formula & space group & case & theory & remark & result \\
\hline
CsCl-type caesium auride & No. 221 & -2.4% uniaxial strain along [001] & SevenNet-l3i5+D3(BJ) (machine-learned potential) & - & strain-induced change in total energy 1.304 meV per atom; longitudinal stress in uniaxial tension (+) or compression (−) -0.454 GPa \\
TiGeO$_{4}$ & No. 113 & - & HSE06 & - & calculated smallest direct gap 3.126 eV \\
In$_{2}$NAs & No. 160 & -1% biaxial strain in the (0001) plane & PET-OMat-S (machine-learned potential) & - & lowest optical phonon frequency at Γ (imaginary shown as negative) 53.24 1/cm \\
RbAu3PI & P3m1 & - & PET-OMat-S (machine-learned potential) & - & Voigt–Reuss–Hill shear modulus 5.55 GPa; modulus of elasticity (Hill average) 13.80 GPa; elastic stiffness coefficient c$_{11}$ 24.82 GPa; elastic stiffness coefficient c$_{12}$ 9.02 GPa; elastic stiffness coefficient c$_{13}$ 5.03 GPa; elastic stiffness coefficient c$_{33}$ 7.79 GPa \\
Ge$_{8}$SSe$_{7}$ & No. 8 & +1.6% biaxial strain in the (001) plane & rev-vdW-DF2 & - & mean atomic volume 23.7 Å3/atom \\
Sc$_{3}$FeBC$_{3}$ & No. 8 & - & SevenNet-0 (machine-learned potential) & - & lowest optical phonon frequency at Γ (imaginary shown as negative) 150.6 1/cm \\
SnSi4Ge5 & Imm2 & +4.5% shear strain between [001] and [100] & MACE-MPA-0 (machine-learned potential) & - & strain-induced change in total energy 6.516 meV per atom; σ$_{shear}$ 2.015 GPa \\
S$_2$Se$_2$VW & P3m1 & - & LDA & - & magnetization M 0.00 μB/atom \\
SrBaTi$_{2}$O$_{6}$ & No. 123 & on the lattice of SrBaHf2O6 & PBE & - & mean distance to the closest neighbouring atom 2.248 Å; mean bond length between the Ti site and its 6 nearest neighbours 2.092 Å \\
MoSnSi & No. 153 & -3% biaxial strain in the (0001) plane, other dimensions held & PBEsol & - & strain-induced change in total energy 38.78 meV per atom; average of the two in-plane principal stresses (tension taken as positive) -13.93 GPa \\
RhCu & No. 221 & - & PBE & - & bulk modulus K 184 GPa \\
MoIrCoNi & No. 47 & - & PBEsol & - & cell parameter a 3.631 Å; unit-cell parameter b 3.635 Å; length of lattice vector c 3.751 Å; ρ 13.61 g/cc; mean distance to the closest neighbouring atom 2.569 Å; shortest center-to-vertex distance in the Ir coordination polyhedron 2.569 Å \\
MgAlCH & No. 123 & +1.5% uniaxial strain along [110] & r2SCAN & - & mean atomic volume 9.8 Å3/atom \\
SnGeSe$_{4}$ & - & 2D sheet, +2.4% biaxial strain in its plane & PBEsol & - & calculated smallest direct gap 0.493 eV \\
Zr$_{5}$Al$_{2}$C$_{3}$ & No. 166 & -0.8% biaxial strain in the (11-20) plane & r²SCAN+D3(BJ) & - & DOS within ~0.2 eV of E$_{F}$ 0.264 states/eV per atom \\
NaAlSi & No. 129 & +1.5% uniaxial strain along [001], other dimensions held & PET-MAD-S 1.6 (machine-learned potential) & without LO-TO splitting & highest phonon wavenumber at q = 0 (without LO–TO splitting) 397 1/cm \\